We ran HSE06 ΔSCF on r²SCAN geometries on amorphous In-Ga-Zn-O (In:Ga:Zn = 1:1:4) (defect-free, quenched sample 3) (remark: such values missed their lab check; a learned potential made the glass) and found that its offset of the average oxygen 1s minus indium 3d binding-energy difference from the crystalline In2O3 value is 0.13 eV, its change in the site-averaged binding-energy spacing ΔE_B(O 1s − Ga 2p) on going from crystalline β-Ga2O3 to the sample is -0.18 eV and its offset of the average oxygen 1s minus zinc 2p binding-energy difference from the crystalline ZnO value is -0.12 eV.
We ran HSE06 ΔSCF on r²SCAN geometries on a-In-Ga-O (cation ratio In:Ga = 3:1) (defect-free, quenched sample 2) (remark: such values missed their lab check; a learned potential made the glass) and found that its offset of the average oxygen 1s minus indium 3d binding-energy difference from the crystalline In2O3 value is -0.02 eV and its change in the site-averaged binding-energy spacing ΔE_B(O 1s − Ga 2p) on going from crystalline β-Ga2O3 to the sample is -0.46 eV.
We ran r²SCAN ΔSCF on amorphous In-Ga-Zn-O (In:Ga:Zn = 2:1:1) (defect-free, quenched sample 3) (remark: such values missed their lab check; a learned potential made the glass) and found that its offset of the average oxygen 1s minus indium 3d binding-energy difference from the crystalline In2O3 value is 0.00 eV, its change in the site-averaged binding-energy spacing ΔE_B(O 1s − Ga 2p) on going from crystalline β-Ga2O3 to the sample is -0.44 eV and its offset of the average oxygen 1s minus zinc 2p binding-energy difference from the crystalline ZnO value is -0.56 eV.
When amorphous In-Ga-Zn-O (In:Ga:Zn = 3:1:1) (defect-free) is calculated with HSE06 ΔSCF on r²SCAN geometries (remark: such values missed their lab check; a learned potential made the glass), the change in the mean binding-energy difference O 1s less In 3d (relative to crystalline In2O3, highest of 4 quenched samples) is 0.02 eV, the 1 × standard deviation of the change in the average binding-energy difference, O 1s minus In 3d, over 4 melt-quenched models is 0.06 eV, the change in the mean binding-energy difference O 1s less Zn 2p (relative to crystalline ZnO, mean over 4 quenched samples) is -0.39 eV, the change in the mean binding-energy difference O 1s less Zn 2p (relative to crystalline ZnO, lowest of 4 quenched samples) is -0.46 eV, the change in the mean binding-energy difference O 1s less Zn 2p (relative to crystalline ZnO, highest of 4 quenched samples) is -0.31 eV and the 1 × standard deviation of the change in the average binding-energy difference, O 1s minus Zn 2p, over 4 melt-quenched models is 0.06 eV.
When amorphous In-Ga-Zn-O (In:Ga:Zn = 3:1:2) (defect-free, quenched sample 3) is calculated with LAK ΔSCF on r²SCAN geometries (remark: such values missed their lab check; a learned potential made the glass), the offset of the average oxygen 1s minus indium 3d binding-energy difference from the crystalline In2O3 value is 0.06 eV, the change in the site-averaged binding-energy spacing ΔE_B(O 1s − Ga 2p) on going from crystalline β-Ga2O3 to the sample is -0.37 eV and the offset of the average oxygen 1s minus zinc 2p binding-energy difference from the crystalline ZnO value is -0.46 eV.
We ran LAK ΔSCF on r²SCAN geometries on amorphous In-Ga oxide (In:Ga = 1:5) (defect-free, quenched sample 2) (remark: such values missed their lab check; a learned potential made the glass) and found that its offset of the average oxygen 1s minus indium 3d binding-energy difference from the crystalline In2O3 value is 0.30 eV and its change in the site-averaged binding-energy spacing ΔE_B(O 1s − Ga 2p) on going from crystalline β-Ga2O3 to the sample is -0.15 eV.
When a-InGaZnO4 at a low density of 4.75 g/cm³ (defect-free, quenched sample 2) is calculated with HSE06 ΔSCF on r²SCAN geometries (remark: such values missed their lab check; a learned potential made the glass), the offset of the average oxygen 1s minus indium 3d binding-energy difference from the crystalline In2O3 value is 0.20 eV, the change in the site-averaged binding-energy spacing ΔE_B(O 1s − Ga 2p) on going from crystalline β-Ga2O3 to the sample is -0.29 eV and the offset of the average oxygen 1s minus zinc 2p binding-energy difference from the crystalline ZnO value is -0.25 eV.
When amorphous In-Ga-Zn oxide (In:Ga:Zn = 2:2:1) (defect-free, quenched sample 6) is calculated with LAK ΔSCF on r²SCAN geometries (remark: such values missed their lab check; a learned potential made the glass), the offset of the average oxygen 1s minus indium 3d binding-energy difference from the crystalline In2O3 value is 0.14 eV, the change in the site-averaged binding-energy spacing ΔE_B(O 1s − Ga 2p) on going from crystalline β-Ga2O3 to the sample is -0.26 eV and the offset of the average oxygen 1s minus zinc 2p binding-energy difference from the crystalline ZnO value is -0.35 eV.